We ran PBEsol on CdSc2S4 (P-42m) and found that its calculated band-gap energy is 2.19 eV. In experiments on CdSc2S4 (spinel, Fd-3m), the optical gap is 2.3 eV (optical absorption).
When Ta3CrMo2 (P4/mmm) (lattice fixed to that of Ta3WMo2) is calculated with LDA, the calculated band-gap energy is 0.00 eV.
When gadolinium sesquioxide (Gd2O3) (R-3c) is calculated with r2SCAN, the calculated band-gap energy is 4.23 eV. Measurements on Gd2O3 (bixbyite, Ia-3) find a band gap of 5.3 eV.
We ran WC on Sr2LaNbO6 (R-3) (lattice fixed to that of Ba2LaNbO6) and found that its calculated band-gap energy is 3.15 eV.